optB86b-vdW gives Al<sub>Fe</sub> in γ-TiFeH<sub>2</sub> [Cmmm] (doped with 25% aluminum) a density of states within about 0.4 eV of the Fermi level of 0.562 states/eV per atom, a spin polarisation near the Fermi level of 0.17 %, a net spin moment of the cell of 0.627 μB and a largest spin moment on one atom of 1.136 μB. DFT (PBEsol) predicts that the (010) surface of In2Al2PAs3 [Cm] (10.3 Å film) has a surface energy of 0.68 J/m2. PET-OMAD-S (machine-learned potential) gives GaAlAsSb [R3m] an elastic constant C44 of 28.13 GPa, a Poisson's ratio (Hill average) of 0.264, a Vickers hardness (empirical estimate) of 4.588 GPa, a longitudinal speed of sound in a polycrystal of 4.494 km/s, a transverse speed of sound in a polycrystal of 2.544 km/s and an elastic Debye temperature of 284.5 K. DFT (PBEsol) gives a 2D slab of BiSbSeTe<sub>2</sub> a lattice constant a of 4.205 Å, a mean distance to the nearest neighbour of 2.992 Å, a height between the outermost atoms of 7.112 Å and a mean distance from Te to its 3 nearest neighbours of 2.992 Å. BLYP gives GeSiO4 [P21] a formation energy of -2.05 eV/atom. DFT (PBEsol) gives B2TaNbO8 [I-4m2] a density of 6.631 g/cm³, a mean distance to the nearest neighbour of 1.565 Å, a lattice constant a of 6.222 Å, a lattice constant c of 5.478 Å, a mean distance from Nb to its 8 nearest neighbours of 2.069 Å and a mean distance from Ta to its 8 nearest neighbours of 2.068 Å. DFT (PBE) gives Sr2HfO4 [Pbam] a formation energy of -3.17 eV/atom. DFT (PBE) predicts that δ-WN [P-6m2] has a density of states within about 0.4 eV of the Fermi level of 0.520 states/eV per atom.